intermetallic CaAg₂ [Imma, no. 74] by r2SCAN + SOC + Boltzmann transport (remark: the same calculation in r2SCAN missed its lab check) -> ρ_ph along the a axis at 295 K 5.75 uOhm cm, b-axis phonon-limited resistivity at 295 K 10.6 uOhm cm, phonon-limited electrical resistivity along c at 295 K 8.09 uOhm cm, orientationally averaged phonon-limited resistivity at 295 K 7.66 uOhm cm